We ran HSE06 on r²SCAN geometries on an In atom (bonded to 5 O at 2.10 to 2.15 Å) in amorphous multicomponent oxide with In, Ga and Zn cations in a mole ratio of 2:2:1 (defect-free, quenched sample 4) (remark: such values missed their lab check, which had only other elements; a learned potential made the glass) and found that its quadrupole coupling C_Q of ¹¹⁵In is 245 MHz. When S replacing Ge in zincblende GeSi is calculated with DD-RSH-CAM, the transition level above valence band (+2/+1) is 0.31 eV, the transition level below conduction band (+2/+1) is 0.70 eV, the transition level above valence band (+1/0) is 0.64 eV and the transition level below conduction band (+1/0) is 0.37 eV. We ran r²SCAN+rVV10 on the band of the bend of OH bonded to two Hf (the lower in wavenumber of 2 such; one mode per cell) at the reacting site after the step O-H* + O-HfCl3* → (O)2HfCl2* + HCl (earlier: HfCl4 binds at O-H and loses Cl as HCl) on hydroxylated m-HfO$_2$($\bar{1}$11) with 2.3 terminal and 2.3 bridging OH groups per nm² (1.3 nm² cell) (remark: not checked against measurements; the product may have lower forms) and found that its infrared intensity (per cell, field normal to the surface) is 23 km/mol. When the reaction Al(CH3O)* → Al* + CH3O* on Al-terminated Al3Ta(110) is calculated with r²SCAN+rVV10//rev-vdW-DF2 (remark: the same calculation in rev-vdW-DF2 missed its lab check; no saddle, as the path falls straight to the products), the energy of the proposed path's top above the adsorbed reactant is 0.39 eV.